Simulation summary

We ran r²SCAN on triclinic Mo$_{2}$CuZnO$_{8}$ (P-1) and found that its onset of strong absorption (10 per μm) is 2.884 eV, its reflectance at 589 nm is 23.07 %, its refractive index at 589 nm is 2.838, its extinction coefficient at 589 nm is 0.161, its refractive index at 193 nm is 1.973 and its extinction coefficient at 193 nm is 0.950. We ran r²SCAN on monoclinic Sr₆LiMgIn₄ (No. 12) and found that its density of states within about 0.4 eV of the Fermi level is 0.669 states/eV per atom and its energy of mixing from Sr3MgIn2 and Sr3LiIn2 in the Cmmm structure is -0.524 meV/atom. We ran HSE06 on MgCdZn3O5 (Cm) and found that its computed widest gap near the Fermi level is 2.347 eV and its computed gap between filled and empty levels is 2.347 eV. We ran r²SCAN on tetragonal MgCs$_{2}$Cl$_{4}$ (I4/mmm) and found that its energy of formation is -2.28 eV/atom.